DFT results

* bare (110) surface of RuO2, ordered monolayer of the thiol C12H26S (R-SH → RS* + H*, R = dodecyl, H* on a surface anion): r2SCAN+rVV10 on rev-vdW-DF2 geometries (remark: not checked against measurements; r2SCAN+rVV10's magnetism here may be an artefact; a small difference, which magnifies errors; at one density or more, a packing that reacted further is lower, so the layer may not last; at one density or more, without spin, though the layer may be magnetic) reaction energy per added molecule (on going from 3.40 to 5.10 per nm², negative if favourable) -2.3 eV
* bare Ru(10-10) substrate, ordered monolayer of the carboxylic acid C13H26O2 (R-COOH → RCOO* + ½ H2, R = dodecyl): r2SCAN+rVV10 on rev-vdW-DF2 geometries (remark: not checked against measurements; a small difference, which magnifies errors) reaction energy per added molecule (on going from 3.49 to 4.36 per nm², negative if favourable) -3.2 eV